Computed values

Q: What does r2SCAN give for interfacial V in the Cu(111)/N-TiN(111) coincidence interface (N-terminated TiN) (solute replacing Cu, d = 0.2 Å from the interface plane, solute density 1/0.66 nm⁻², coincidence cell 4:3, twist 30°, ε(TiN) = -2.4%, -2.4%) (remark: not checked against measurements; an idealized interface, with no sites tried inside the TiN; the two sides sheared, so it depends on the coverage)?
A: The impurity segregation energy with respect to the substitutional position in bulk Cu (negative = attractive) is -2.06 eV.

Task: estimate the PBEsol on HSE06 geometries result for an As–Se defect pair (As_Si–Se_Si) in Si (charge 0, spin 1/2, about C3v symmetry, nucleus: Si with 4 Si at 2.35 to 2.36 Å, 3.86 Å from the atom with the most spin, mean of 3 alike) (remark: probably depends on the cell's size; the isotropic part lacks core polarization).
Answer: Si-29 contact hyperfine constant -12.8 MHz and anisotropic ²⁹Si hyperfine constant b (A∥ = a + 2b) -0.57 MHz

Task: estimate the HSE06 ΔSCF result for an O atom (bonded to 2 Zr at 2.12 to 2.29 Å and 2 Hf at 2.16 to 2.18 Å; 2.5 Å from the defect's centre; 5.2 Å into the orthorhombic Hf0.5Zr0.5O2 from the interface) at an O vacancy (charge 0; 4.5 Å into the orthorhombic Hf0.5Zr0.5O2 from the interface) in a stack of orthorhombic Hf0.5Zr0.5O2(100) on amorphous SiO2 (remark: atoms' shifts narrowly missed their lab check; one small model of the interface; the alloy is an ordered stand-in).
Answer: ΔBE (O 1s, same atom, with defect minus without) 0.00 eV

Task: estimate the HSE06 on r2SCAN geometries result for an O atom (bonded to 1 In and 3 Zn; 3.05 Å from the defect) at an O vacancy (charge 0; the missing O was bonded to 2 In and 1 Zn; nearest metals In at 2.0 Å, In at 2.1 Å, Zn at 2.6 Å, Zn at 2.8 Å and Zn at 3.4 Å) in amorphous oxide of In and Zn in the atomic ratio 1:3 (remark: such values missed their lab check; a learned potential made the glass; it may ionize in a larger cell; the sign means little, as η is near 1).
Answer: ¹⁷O quadrupolar coupling constant C_Q 1.78 MHz

Q: What does r2SCAN give for S diffusion along the Σ17 (410)[001] symmetric tilt grain boundary in fcc Cu (remark: this method missed its lab check)?
A: The relative energy of substitutional S, referenced to the most stable S state there is 0.00 eV, the energy of the S–vacancy complex on Cu sites above the most stable S configuration there is 0.04 eV and the S interstitial(cy) energy relative to the S ground-state configuration there is 0.20 eV.

Task: estimate the RPBE//rev-vdW-DF2 result for the Si-terminated HfSi(210) slab with SiBr3I adsorbed (bulk axes b < c < a) (remark: the same calculation in rev-vdW-DF2 missed its lab check on binding energies; an adsorbate has partly split; a pose with a barely broken bond is lower; some starts fell apart, so it may be short-lived).
Answer: harmonic-oscillator adsorption free energy at 10 Pa, 200 °C 0.06 eV, harmonic-oscillator adsorption free energy at 10 Pa, 300 °C 0.30 eV and harmonic-oscillator adsorption free energy at 10 Pa, 400 °C 0.54 eV

Q: What does rev-vdW-DF2 give for the band of the torsion of OH bonded to Ga (mixed with the skeletal bend at Mo bonded to Cl and three O; the 3rd highest in wavenumber of 3 such; one mode per cell) at the reacting site after the step O-H* + MoO2Cl2 → O-MoO2Cl* + HCl on GaAs(110), with one OH on each top Ga and one H on each top As (1.4 nm² cell) (remark: the product may have lower forms; less sure, as it couples to atoms that were held)?
A: The vibrational frequency in the harmonic approximation is 309 cm-1.

Q: What does r2SCAN on r2SCAN+rVV10 geometries give for a Co atom (bonded to 7 C, and to W of the surface) of intact adsorbed CoCp(CO)2 on bare W(110) slab (coverage = 0.88/nm2) (remark: at best metastable, as a reacted form is lower)?
A: The atoms-in-molecules (AIM) charge on Co in the ground state is 0.45 e, the net Bader charge of the core-ionized cobalt atom, core-hole charge included is 0.36 e and the increase in the adsorbate's Bader electron population with the core hole (an overestimate of the charge transfer) is 1.00.

Q: What does HSE06 give for a S–Si defect pair (S_O–Si_Hf) in monoclinic HfO2 (P21/c) (charge +1, spin 1/2, on the O site with 4 Hf at a mean 2.20 Å, about C1 symmetry, nucleus: O with 3 Hf at 2.04 to 2.14 Å, 5.04 Å from the atom with the most spin) (remark: this charge is never the stable one)?
A: The spin-up minus spin-down p occupation in the atom's PAW sphere is 0.015 electrons.

Q: What does r2SCAN give for Si substituting for Co at the coincidence interface of B20 CoSi(001) with Ti(0001) (substituting for Co 0.8 Å from the interface plane, one antisite atom per 1.15 nm², matched at 6:15 surface cells, rotated by 0°, Ti strained by 3.4% and -0.5%) (remark: not checked against measurements; an idealized interface, with no sites tried inside the Ti; the partner has distorted; r2SCAN probably overstates its magnetism; a lower, rearranged form isn't counted; may not be fully relaxed; the host has moments that may be an artifact; the interface was relaxed in a higher electronic state; the antisite atom relaxes over 1 Å off that site)?
A: The segregation energy E_seg (zero: solute substituting in bulk CoSi, negative: bound) is -1.75 eV.

Task: estimate the HSE06 result for Au on Ga's site in β-Ga2O3 (C2/m) (on the Ga site with 6 O neighbours at a mean 2.00 Å, net spin 1 μB at charge +1 and 0 μB at charge 0).
Answer: mass-weighted atomic displacement between the relaxed +1 and 0 charge states 2.40 amu^½ Å and max. atomic displacement, +1/0 0.30 Å

Q: What does HSE06 ΔSCF on r2SCAN+rVV10 geometries give for a Cl atom (no bond to the surface; accepting 3 H bonds from O) of reacted SiH2Cl2 (split into ClH2Si (on O) and Cl (with no bond to the surface)) on (3OH + H2O)/AlN(0001) with one adsorbate on each top-layer Al (coverage = 1.00/nm2) (remark: not checked against measurements; the slab has an unscreened polarization field; the surface is metastable, as it has a lower form; other products may be lower)?
A: The Cl 2p3/2 core-level shift (CLS) from the line of Cl bound to Si in gas-phase SiH2Cl2 is -4.16 eV.

Task: estimate the CCSD(T)//ωB97X-D3(BJ) result for the gas-phase ion-pair formation e⁻ + SnCl2(SMe2) → SnCl2⁻ + Me2S⁺ + e⁻ (remark: not checked against measurements).
Answer: thermochemical onset at 0 K 7.90 eV

Task: estimate the DD-r2SCAN result for a Zn vacancy (V_Zn) in ZnTe (N↑ − N↓ equivalent to 1 μB at q = -1 and 0 μB at q = -2).
Answer: mass-weighted atomic displacement between the relaxed -1 and -2 charge states 3.03 amu^½ Å and max. atomic displacement, -1/-2 0.13 Å

Task: estimate the RPBE on rescaled PBEsol geometries result for a freestanding 1.05-nm-diameter nanowire oriented along the [0001] direction of Co (P63/mmc) (periodic cell of 33 atoms, current parallel to the wire, at 300 K) (remark: not checked against measurements; a lower magnetic state may have been missed).
Answer: electrical conductivity normalized to the bulk value for the same constant relaxation time 0.465 and relative contribution of the majority spin channel to the total ballistic conductance 36 %

Q: What does RPBE//rev-vdW-DF2 give for the reaction NiCp(NO)* + H* → Ni(NO)* + CpH* on Al-terminated NiAl(100) (remark: this method puts whole depositions too far uphill; an adsorbate's ring lies on the surface, and has nearly left its metal)?
A: The reaction energy for separately adsorbed reactants and products is -0.73 eV.